Formula	Space group	Case	Theory	Vacuum work function [eV]
ordered Sc0.8Al0.2N (100)	No. 12	4.5 Å thick layer	LDA	3.75
Hf2CN (110)	No. 123	9.1 Å thick layer	AM05	2.92